First-principles data

Task: estimate the r2SCAN+rVV10 result for the reaction Zr* + 4 F* + 3 CH3SH(g) → Zr vacancy + ZrF(SCH3)3(g) + 3 HF(g) at a top Zr atom (originally bonded to 6 F; already out on the surface, 6.4 Å from its lattice site) on fluorinated m-ZrO2(-111) with 18.0 F/nm² (surface: rebuilt, cell area: 1.33 nm²) (remark: this method missed its lab check on which materials etch; the surface has many rebuilt forms, and lower ones may exist; the surface is metastable, as it has a lower form).
Answer: net reaction energy per atom removed 5.20 eV

Q: What does r2SCAN+rVV10 give for the reaction Hf* + 4 F* + 3 NH3(g) → Hf vacancy + HfF(NH2)3(g) + 3 HF(g) at a top Hf atom (originally bonded to 6 F) on HfF4(100) surface (in-plane supercell area: 1.52 nm2) (remark: this method missed its lab check on which materials etch)?
A: The net reaction energy per atom removed is 7.33 eV.